r2SCAN run on Cr3S4-type FeTi2S4 (C2/m) finished: largest atomic moment = 3.05 μB, magnetisation = 0.21 T, size of the spin polarisation at Fermi level = 65 %, lead of parallel spins over the best other order = 9 meV per magnetic atom